First-principles data

Sc2VIr5B2 (P4/mbm) by DFT-r2SCAN => product of resistivity and electron mean free path along the least favourable axis 346 ×10⁻¹⁶ Ω m²
La2Au3Ga (Imm2) by DFT-r2SCAN => product of resistivity and electron mean free path along the least favourable axis 19.5 ×10⁻¹⁶ Ω m²
La7RhPt4 (Cm) by DFT-r2SCAN => product of resistivity and electron mean free path along the least favourable axis 33.6 ×10⁻¹⁶ Ω m²
AuSc5Se4 (I4/m) by DFT-r2SCAN => product of resistivity and electron mean free path along the least favourable axis 63.0 ×10⁻¹⁶ Ω m²
PdAu2Ga8 (C2/m) by DFT-r2SCAN => product of resistivity and electron mean free path along the least favourable axis 13.7 ×10⁻¹⁶ Ω m²
Ca7Bi3N2 (Cmmm) by r²SCAN+rVV10 => product of resistivity and electron mean free path along the least favourable axis 112 ×10⁻¹⁶ Ω m²
Zr4SnC2Bi (P-6m2) by DFT-r2SCAN => product of resistivity and electron mean free path along the least favourable axis 49.3 ×10⁻¹⁶ Ω m²
VMoRh6 (P4/mmm) by DFT-r2SCAN => product of resistivity and electron mean free path along the least favourable axis 9.73 ×10⁻¹⁶ Ω m²